First-principles data

| Compound | Symmetry | Functional | Result |
|---|---|---|---|
| Mn2Pd5Zn | Pbam | DFT (r2SCAN) | volume 14.6 Å³/atom |
| Bi2Sn3Te6 | R-3m | r2SCAN+rVV10 | volume 33.2 Å³/atom |
| GaAlSb2 | P-4m2 | r2SCAN+rVV10 | energy of formation -0.22 eV/atom |
| Fe5Ni3 | P4/mmm | DFT (r2SCAN) | calculated band gap 0.00 eV |